DFT results

At the PET-OMAD-S (machine-learned potential) level, In8Ga4Sb9P3 (Fmm2) shows a formation enthalpy of -0.10 eV per atom.